Simulation summary

The (100) facet of Ni4ZnO5 (C2/m) (4.3 Å film) was studied in PBEsol (remark: not the ground state; doubtful), where its magnetization M equals 0.2 μB per atom. Within WC, a neutral As vacancy (site 5 of 5) in Ga4Al2PAs5 (Pm) (24-atom cell, from the pure elements) (remark: doubtful: it includes the strain energy of another functional's geometry) is found to have a formation enthalpy of 3.5 eV. Ta2P (I4/mcm) was studied in HSE06, where its theoretical energy band gap equals 0.0 eV. The (100) facet of CrB-type TiB (8.1 Å film) was studied in HSE06, where its electronic DOS in a window of about ±0.2 eV centered on the Fermi energy equals 0.370 states/eV per atom. MnGaB (Cmmm) was studied in r2SCAN, where its volume equals 11 Å^3/atom. Within PBEsol, the (100) facet of InGaTe3 (C2) (12.8 Å film) is found to have a CBM depth below vacuum of 4.5 eV. Manganese replacing scandium in ScCuZnAl (F-43m) (1 in 8) was studied in PBEsol, where its substitution energy E_sub equals 2.0 eV. Within r²SCAN+SOC, rubidium replacing barium (12-fold site) in Ba2CaAu (R3m) (25% Rb) is found to have an electronic DOS in a window of about ±0.4 eV centered on the Fermi energy of 0.913 states/eV per atom.